r²SCAN predicts that a random solid solution of (Co0.25Fe0.75)2MnAl in Fm-3m, no. 225 (remark: The cell didn't keep the structure that is given, since it was strained by 9%, so its values are those of a distorted form) has a V/N of 12.5 Å³/atom.